compound	symmetry	case	theory	remark	result
wurtzite AlN	P63mc	Ge on Al's site next to interstitial N, charge -1, spin 1/2, about Cs symmetry, nucleus: N with 4 Al at 1.87 to 1.90 Å, 3.24 Å from the atom with the most spin	HSE06	this charge is never the stable one	¹⁴N isotropic hyperfine coupling constant 9.70 MHz; axial part b of the ¹⁴N hyperfine interaction (A∥ = a_iso + 2b) 1.13 MHz; ¹⁴N NQCC -0.17 MHz; asymmetry parameter of the electric-field-gradient (EFG) tensor 0.18; Voronoi atomic spin population ρ 0.028 electrons; s-projected spin magnetization within the atom's PAW sphere 0.003 electrons
β-Si3N4	P63/m	Ge on Si's site next to Mg on Si's site, charge -1, spin 1/2, about Cs symmetry, nucleus: N with 1 Si at 1.73 Å, 1 Ge at 1.82 Å and 1 Mg at 2.00 Å, with the most spin	DD-PBE0 on HSE06 geometries	-	¹⁴N isotropic hyperfine coupling constant 24.9 MHz; axial part b of the ¹⁴N hyperfine interaction (A∥ = a_iso + 2b) 37.1 MHz; Voronoi atomic spin population ρ 0.769 electrons
wurtzite GaN	P63mc	Sc on Ga's site next to a vacancy of Ga, charge -1, spin 1, about Cs symmetry, nucleus: N with 2 Ga at 1.85 Å and 1 Sc at 1.97 Å, 3.4 Å from the atom with the most spin	DD-PBE0 on HSE06 geometries	-	¹⁴N isotropic hyperfine coupling constant 4.16 MHz; axial part b of the ¹⁴N hyperfine interaction (A∥ = a_iso + 2b) 2.20 MHz; ¹⁴N NQCC 1.74 MHz; Voronoi atomic spin population ρ 0.093 electrons
h-BN	P63/mmc	N on B's site next to a vacancy of B, at the measured lattice, charge 0, spin 1/2, about Cs symmetry, nucleus: N with 3 B at 1.44 to 1.49 Å, 2.46 Å from the atom with the most spin	PBEsol on HSE06 geometries	-	¹⁴N isotropic hyperfine coupling constant 8.93 MHz; axial part b of the ¹⁴N hyperfine interaction (A∥ = a_iso + 2b) 1.49 MHz; Voronoi atomic spin population ρ 0.024 electrons
sinoite (N2OSi2)	-	Bi incorporated on the Si sublattice, charge -2, spin 1/2, about C1 symmetry, nucleus: N with 2 Si at 1.67 to 1.68 Å and 1 Bi at 2.24 Å, 2.24 Å from the atom with the most spin	HSE06	this charge is never the stable one	¹⁴N isotropic hyperfine coupling constant 8.35 MHz; axial part b of the ¹⁴N hyperfine interaction (A∥ = a_iso + 2b) 1.69 MHz; ¹⁴N NQCC -2.29 MHz; asymmetry parameter of the electric-field-gradient (EFG) tensor 0.39; Voronoi atomic spin population ρ 0.040 electrons; s-projected spin magnetization within the atom's PAW sphere 0.003 electrons
β-Ga2O3	-	complex formed by Cl incorporated on the O sublattice and N incorporated on the O sublattice, charge +1, spin 1/2, on the O site with 3 Ga at a mean 1.91 Å and the O site with 3 Ga at a mean 1.87 Å, about C1 symmetry, nucleus: N with 3 Ga at 1.89 to 1.93 Å, part of the defect and with the most spin	PBEsol on HSE06 geometries	-	¹⁴N isotropic hyperfine coupling constant 25.5 MHz; axial part b of the ¹⁴N hyperfine interaction (A∥ = a_iso + 2b) 37.3 MHz; ¹⁴N NQCC 3.41 MHz; Voronoi atomic spin population ρ 0.798 electrons
cubic Y2O3	Ia-3	N on O's site next to interstitial H, charge +1, spin 1/2, about C1 symmetry, nucleus: N with 1 H at 1.04 Å and 4 Y at 2.40 to 2.60 Å, part of the defect and with the most spin	HSE06	this charge is never the stable one	¹⁴N isotropic hyperfine coupling constant 20.3 MHz; axial part b of the ¹⁴N hyperfine interaction (A∥ = a_iso + 2b) 36.6 MHz; Voronoi atomic spin population ρ 0.734 electrons; s-projected spin magnetization within the atom's PAW sphere 0.017 electrons; local p-channel spin population (PAW-sphere projection) 0.506 electrons
MgO	Fm-3m	N on O's site next to Na on Mg's site, charge +3, spin 1/2, about C1 symmetry, nucleus: N with 2 O at 1.36 to 1.37 Å, 3 Mg at 1.96 to 2.35 Å and 1 Na at 2.31 Å, part of the defect and with the most spin	HSE06	-	¹⁴N isotropic hyperfine coupling constant 37.7 MHz; axial part b of the ¹⁴N hyperfine interaction (A∥ = a_iso + 2b) 36.3 MHz; ¹⁴N NQCC 5.04 MHz; asymmetry parameter of the electric-field-gradient (EFG) tensor 0.47; Voronoi atomic spin population ρ 0.555 electrons; s-projected spin magnetization within the atom's PAW sphere 0.020 electrons
alpha-quartz SiO2	P3221	N on O's site next to interstitial Li, charge -1, spin 1/2, about C1 symmetry, nucleus: N with 2 Si at 1.62 to 1.63 Å and 1 Li at 1.89 Å, part of the defect, 4.43 Å from the atom with the most spin	DD-PBE0 on HSE06 geometries	this charge is never the stable one	¹⁴N isotropic hyperfine coupling constant 0.70 MHz; axial part b of the ¹⁴N hyperfine interaction (A∥ = a_iso + 2b) 0.09 MHz; ¹⁴N NQCC 1.31 MHz; Voronoi atomic spin population ρ 0.001 electrons